With DFT-HSE06, we obtain for a neutral indium vacancy defect (Vac_{In}) (site 2 of 8) in In4P2AsSb [Cm] (32-atom cell) a theoretical energy gap between occupied and unoccupied states of 0.000 eV. With DFT-HSE06, we obtain for a neutral phosphorus self-interstitial (P_{i}) in In6AlPAs6 [Imm2] (28-atom cell) a theoretical energy gap between occupied and unoccupied states of 0.000 eV.